Calculated properties

[GGA-PBEsol] tetragonal Hf₂CN [P4/mmm] (remark: doubtful: it includes the strain energy of another functional's geometry): ΔH_mix relative to HfC (Fm3̄m) and HfN (Fm3̄m) = -54.66 meV per atom